rhombohedral HgGa4As4S (R3m) was studied in DFT (r2SCAN), where its m_h* (harmonic average over directions) equals 0.115 mₑ. In2Ga5AlP8 (P3m1) was studied in optB88-vdW, where its m_h* (harmonic average over directions) equals 0.317 mₑ. Within GFN1-xTB (tight binding), trigonal SnSi5C6 (P31m) is found to have a m_h* (harmonic average over directions) of 1.065 mₑ. Within AM05, orthorhombic Cs3KH4 (Cmmm) (remark: doubtful) is found to have a m_h* (harmonic average over directions) of 0.726 mₑ. Within DFT (r2SCAN), orthorhombic MgHg2S3 (Cmc21) is found to have a m_h* (harmonic average over directions) of 0.397 mₑ. monoclinic Rb3NaAuICl2 (Pm) was studied in DFT-PBEsol (remark: doubtful), where its m_h* (harmonic average over directions) equals 2.257 mₑ. Ca2ZnO2I2 (C2/m) was studied in DFT-PBEsol, where its m_h* (harmonic average over directions) equals 0.648 mₑ. MgZn5CdSe7 (Cm) was studied in DFT (r2SCAN), where its m_h* (harmonic average over directions) equals 0.372 mₑ. Within DFT (r2SCAN), orthorhombic BAlIn2N3P (Amm2) (remark: doubtful) is found to have a m_h* (harmonic average over directions) of 0.512 mₑ. Within DFT-PBEsol, orthorhombic Cd2Pb2S3Se (Pmm2) is found to have a m_h* (harmonic average over directions) of 0.744 mₑ. orthorhombic LiInS2 (Pmn21) was studied in rev-vdW-DF2 (remark: doubtful), where its m_h* (harmonic average over directions) equals 1.247 mₑ. monoclinic Mg3ZnS2SeTe (Pm) was studied in DFT (r2SCAN), where its m_h* (harmonic average over directions) equals 0.428 mₑ, its maximum zone-centre vibrational frequency of the computational cell equals 334.4 cm⁻¹ and its energy of mixing ΔE_mix (reference states: Zn4S2SeTe and Mg4S2SeTe, both in space group Pm) equals -20.14 meV per atom.